Ga2 S1 Se1 Te2 Zn1 (P1, #1)
functional: r2SCAN
lowest ω<sub>opt</sub>(Γ) (< 0 if imaginary): 71.32 cm⁻¹
ε<sub>∞</sub> (isotropic average): 7.627
direction-averaged n(0): 2.762

K<sub>4</sub>SSe (P4/mmm)
functional: PBEsol
heat of formation: -1.1 eV/atom

FrFeF6 (R-3)
functional: HISS
V/N: 19 Å^3/atom

InAl2BN4 (P-42m), at 7.5 GPa
functional: PBEsol
lowest ω<sub>opt</sub>(Γ) (< 0 if imaginary): 207.7 cm⁻¹
average κ<sub>L</sub> at room temperature: 63.29 W/(m K)
lattice thermal conductivity κ<sub>⊥</sub> (normal to c) at room temperature: 66.46 W/(m K)
c-axis κ<sub>lat</sub> at room temperature: 56.97 W/(m K)
average κ<sub>L</sub> at room temperature (isotopically pure): 63.98 W/(m K)

RhPdZnIn (Cmm2)
functional: LDA
D(E) averaged from about 0.4 eV below to about 0.4 eV above E<sub>F</sub>: 0.342 states/eV per atom

Sc<sub>5</sub>Al<sub>2</sub>N<sub>7</sub> (R-3m), under biaxial strain of +1.5% in the (0001) plane, other dimensions fixed
functional: HISS
calculated VBM–CBM gap: 1.9 eV

CrRh (Pmma), at 2 gigapascals
functional: r2SCAN
lattice parameter a: 4.145 Å
cell length b: 2.633 Å
lattice parameter c: 4.570 Å
calculated density: 10.31 g/cm3
mean nearest-neighbor separation: 2.546 Å
d<sub>min</sub>(Cr–first shell): 2.540 Å

CsRbH2Br4 (I422)
functional: PBEsol
lowest ω<sub>opt</sub>(Γ) (< 0 if imaginary): 27.87 cm⁻¹
ε<sub>∞</sub> (isotropic average): 2.882
direction-averaged n(0): 1.698
birefringence Δn (n<sub>e</sub> − n<sub>o</sub>): -0.166

Zn<sub>4</sub>SeTe<sub>3</sub> (Pmm2)
functional: N12
electron effective mass: 0.09 m0

Nb<sub>3</sub>AlCN (P-3m1)
functional: PBEsol
heat of formation: -0.8 eV/atom

TiTaPtAl3 (Amm2)
functional: r2SCAN
lattice parameter a: 3.885 Å
cell length b: 3.876 Å
lattice parameter c: 12.42 Å
calculated density: 8.963 g/cm3
mean nearest-neighbor separation: 2.744 Å

Mg<sub>2</sub>SnGeAs<sub>4</sub> (I-4)
functional: LDA
calculated VBM–CBM gap: 0.5 eV

La<sub>4</sub>NAsSb<sub>2</sub> (P2/m)
functional: r2SCAN
average distance from the N site to its 6 nearest neighbors: 2.871 Å

SrAu<sub>2</sub>MgGe (Imm2)
functional: PBEsol
bulk resistivity at room temperature: 21 μΩ-cm

Sc<sub>2</sub>C (discandium carbide) (P-3m1), under biaxial strain of +1% in the (0001) plane, other dimensions fixed
functional: PET-OMat-S (machine-learned potential)
ΔE vs. the undeformed cell: 2.523 meV/atom
average in-plane stress (σ<sub>xx</sub> + σ<sub>yy</sub>)/2 (tensile > 0): 2.204 GPa

Sb4Se3 (R-3m), +1% uniaxial strain along [1-100]
functional: rev-vdW-DF2
V/N: 29 Å^3/atom

rutile GeO2 (P42/mnm), +2% uniaxial strain along [001]
functional: G0W0+BSE
index of refraction at 589 nm (excitons included): 1.951
experiment: unstrained GeO2 (tetragonal, rutile, P42/mnm): refractive index 2.05

CuAl<sub>3</sub>P<sub>2</sub>Se<sub>2</sub> (P-4m2)
functional: r2SCAN
electron effective mass: 0.41 m0

Ba<sub>2</sub>SnGe (Amm2)
functional: MACE-MPA-0 (machine-learned potential)
K<sub>0</sub>: 33 GPa

Cs3NbSeTe3 (R3m)
functional: r2SCAN+D3(BJ)
reciprocal of the direction-averaged inverse hole effective mass: 1.212 m0

GeSiO4 (Cmmm)
functional: r2SCAN
Debye temperature Θ<sub>D</sub> from the average sound velocity: 943.3 K

Fr<sub>2</sub>LuAgBr<sub>6</sub> (Fm-3m), +1.5% strain along [110], no Poisson relaxation
functional: PBEsol
calculated direct band gap: 3.254 eV

ZrIrP (F-43m)
functional: r2SCAN
reciprocal of the direction-averaged inverse hole effective mass: 0.285 m0
VRH shear modulus G: 63.55 GPa
VRH-averaged elastic modulus E: 170.7 GPa
stiffness matrix element C11: 253.7 GPa
stiffness matrix element C12: 144.5 GPa

GeSH<sub>2</sub> (Cm)
functional: HSE06
calculated VBM–CBM gap: 3.1 eV